{"formula": "adsorbed MoO2I2 on Mo(110) with preadsorbed C at 8.9 atoms/nm²", "case": "supercell area of 1.12 nm²", "xc": "optB88-vdW//rev-vdW-DF2", "remark": "the same calculation in rev-vdW-DF2 missed its lab check on clean surfaces; the surface itself rearranges; the layer rearranges into a higher form than its reference, and a lower one may exist; it may split as it lands; the layer has a lower arrangement that the search missed; may include a further rebuilding of the surface", "adsorbate binding energy (negative = attractive) [eV]": -6.73}
{"formula": "α-cristobalite SiO2(101) at a hydroxyl coverage of 4.9 nm⁻² (one OH per silanol Si)", "case": "reaction O-H* + NbF5 → O-NbF4* + HF (first ligand exchange), cell area 1.63 nm²", "xc": "r²SCAN+rVV10", "energy of the slab's highest occupied state with respect to vacuum after reaction and desorption of any gaseous byproduct [eV]": -8.34, "post-reaction slab LUMO (vs. vacuum, any volatile product removed) [eV]": -4.15, "change in outward dipole moment per cell from the pre-reaction to the post-reaction surface (any gaseous product removed) [e Å]": -0.15}
{"formula": "Si(100)-(2×1), with one Cl on each dimer atom", "case": "reaction Cl* + AsH3 → AsH2* + HCl, 1.18 nm² cell, gas at 10 Pa", "xc": "transition-state theory on HSE06-D3(BJ)//r²SCAN+rVV10", "remark": "r2SCAN+rVV10 missed its lab check on sticking probabilities", "log10 of the net rate per site in s⁻¹ at 150 °C, ignoring competing reactions": -9.0, "log10 of the net rate per site in s⁻¹ at 250 °C, ignoring competing reactions": -7.1, "log10 of the net rate per site in s⁻¹ at 350 °C, ignoring competing reactions": -5.8, "log10 of the net rate per site in s⁻¹ at 450 °C, ignoring competing reactions": -4.8}
{"formula": "orthorhombic Hf0.5Zr0.5O2(100)/amorphous Al2O3 stack", "case": "Hf atom (bonded to 7 O at 2.04 to 2.29 Å; 6.4 Å into the orthorhombic Hf0.5Zr0.5O2 from the interface) in a stack", "xc": "r²SCAN ΔSCF on HSE06 geometries", "remark": "atoms' shifts narrowly missed their lab check; one small model of the interface; the alloy is an ordered stand-in; the frozen core made Hf's shifts 21% too large in test molecules", "shift in hafnium 4f binding energy from the average for atoms inside the orthorhombic-phase Hf0.5Zr0.5O2 [eV]": 0.01}
{"formula": "Si + Ir system (two neutral atoms in free space)", "case": "lowest electronic state found, relative to the separated-atom limit", "xc": "scalar-relativistic ωB97M-V", "remark": "not checked against measurements; lacks spin-orbit coupling, which matters here", "E_int at R = 0.9 Å [eV]": 189.2, "E_int at R = 1 Å [eV]": 117.1, "E_int at R = 1.1 Å [eV]": 71.45, "E_int at R = 1.2 Å [eV]": 43.11, "E_int at R = 1.3 Å [eV]": 25.25, "E_int at R = 1.4 Å [eV]": 13.77}
{"formula": "a-Ga2O3", "case": "Ga atom (bonded to 5 O; 3.38 Å from the defect) at an O vacancy holding two H (charge +2; as one H on metal and a hydroxyl; the missing O was bonded to 3 Ga; nearest metals Ga at 1.8 Å, Ga at 1.9 Å, Ga at 2.2 Å, Ga at 2.8 Å and Ga at 2.9 Å)", "xc": "HSE06 on r²SCAN geometries", "remark": "such values missed their lab check; a learned potential made the glass", "⁷¹Ga NMR quadrupolar coupling parameter C_Q [MHz]": -17.5}
{"formula": "gaseous NClBr⁺", "case": "singlet, cation of: bromochloronitrogen", "xc": "PBE0-D3(BJ)//ωB97X-D3(BJ)", "triplet energy relative to the singlet (without ZPE) [eV]": 0.26}
{"formula": "clean beta-phase Si3N4(10-10) substrate after H2O adsorption", "case": "non-dissociative adsorption, θ = 0.76 nm⁻²", "xc": "r²SCAN+rVV10", "total Bader charge summed over the adsorbate atoms, net of nuclear charge [e]": 0.03, "vacuum level shift upon adsorption [eV]": -1.13}